First-principles data

crystal & symmetry & system & experiment & functional & calculated bandgap energy [eV] \\
\hline
SiO$_2$ (silicon dioxide) & P6$_3$22 & -3% strain along the [1$\bar{1}$00] axis, no transverse cell relaxation & unstrained SiO2 (phase not stated): band gap = 9.0 eV (300 K) & SCAN & 6.1 \\
Cd4ZnSe3STe & C2 & Imm2 order with 20% unlike pairs & - & r2SCAN & 0.9 \\